HSE06 gives a complex of one oxygen vacancy and one added hydrogen atom near the boundary between an amorphous Al2O3 film and bixbyite-phase In2O3(001) (5.2 Å into the amorphous Al2O3 from interface 1) (remark: one site in one model; the defect moves or rebonds away from this site; a lower structure may be missing; the passivant doesn't stay bonded at the defect; includes a wider rearrangement of the stack; not checked against measurements) a binding energy (positive if bound) relative to interstitial H 4.9 Å into the amorphous Al2O3 (Fermi level at the VBM of bixbyite In2O3) of 0.54 eV and a binding energy (positive if bound) relative to interstitial H 4.9 Å into the amorphous Al2O3 (Fermi level at the CBM of bixbyite In2O3) of 0.54 eV.
r2SCAN predicts that a single quintuple layer of In2Se2Te in the α-In2Se3 type with Se-In-Se-In-Te atomic sheets from the bottom (relaxed from a polar start, fourfold metal below and sixfold above) (remark: not checked against measurements; another form is lower than the polar one) has a valence-band maximum (VBM) vs. vacuum above the slab of -5.606 eV and a CBM vs. vacuum (top surface) of -5.432 eV.
r2SCAN predicts that the P21/c monoclinic phase of Hf0.25Zr0.75O2 with Gd dopants at 6.25% of cation sites and charge-neutralizing O vacancies at 1.56% of sites (stress-free, one quasi-random Zr23Hf7Gd2O63 cell) (remark: not checked against measurements) has a direction-averaged optical permittivity of 4.70.
r2SCAN gives an O atom (bonded to 2 Ga and 1 Zn; 2.85 Å from the defect) at interstitial H (charge -1; as H on metal; nearest metals Ga at 1.5 Å, Zn at 2.2 Å, Ga at 2.7 Å, Ga at 3.2 Å and Zn at 3.7 Å) in amorphous oxide of Ga and Zn in the atomic ratio 2:1 (remark: not checked against measurements; a learned potential made the glass; usually not the lowest form at this charge; without the cell's charged background, about 0.2 eV higher per unit of positive charge; with the core hole its sign may differ) an O 1s BE shift (initial state only) vs. mean O BE of the defect-free film of -0.51 eV and a ΔE_B(O 1s, initial state) with respect to the same site in the defect-free cell of -0.17 eV.
ωB97X-D3(BJ) predicts that the product complex of the gas-phase ligand exchange MgCp2 + AlCl3 → MgCpCl + AlCpCl2 (singlet) has a relative entropy at 298 K and 1 bar (vs. separated reactants) of -156.8 J/(mol K), a magnesium–chlorine interatomic distance for the additional bond joining the reactants of 2.48 Å and a sum of Hirshfeld atomic charges Σq over the fragment from reactant 1 of 0.16 e.
ωB97M-V/C-PCM//B3LYP-D4 predicts that the breaking of the W-O bond in a cluster model of WO3, WO2(OH)-OWO2OH, on reaction with H3PO4 in the aqueous phase (4 further explicit waters, etchant at 1 mol/L, a path on which the metal first binds the new group) (remark: this method missed its lab check; the change with temperature is unreliable; B3LYP-D4 and ωB97M-V disagree, so the saddle may be misplaced; the metal has fewer neighbors than in many solids, so may react far more easily than its film; the metal may hold too few waters; ωB97M-V's barriers on metals are below measured ones; forms with a further bridge, which can be much lower, were left out) has a common logarithm of the transition-state theory (TST) rate per bond per second in 1 molar etchant at 80 °C of 0.1 and a common logarithm of the transition-state theory (TST) rate per bond per second in 1 molar etchant at 160 °C of 2.2.
PBEsol on HSE06 geometries predicts that the point defect Nb_C in diamond (carbon) (charge -1, spin 1, about Td symmetry, nucleus: C with 3 C at 1.49 Å and 1 Nb at 1.90 Å, 1.9 Å from the atom with the most spin, mean of 4 alike) has an isotropic HFCC for ¹³C of -8.75 MHz, a ¹³C anisotropic hyperfine parameter b (A∥ = a + 2b) of 0.37 MHz and a Voronoi atomic spin population ρ of 0.052 electrons.
r2SCAN ΔSCF on HSE06 geometries predicts that an O atom (bonded to 2 Ga at 1.85 to 1.86 Å and 1 Zn at 2.14 Å; 3.2 Å from the defect's centre; 3.5 Å into the amorphous InGaZnO4 from the interface) at an O vacancy with added S (charge 0; 0.7 Å into the amorphous InGaZnO4 from the interface) in a stack of amorphous SiO2 on amorphous InGaZnO4 (remark: atoms' shifts narrowly missed their lab check; one small model of the interface) has a change in the same atom's O 1s binding energy on introducing the defect of -0.08 eV.